CsZn2UCl8 (R-3, no. 148) was studied in r2SCAN+U, where its magnetization M equals 0.25 μB per atom.

Within DFT-r2SCAN, Ti3Fe2Ag (P4/mmm, no. 123) is found to have a magnetization M of 0.00 μB per atom.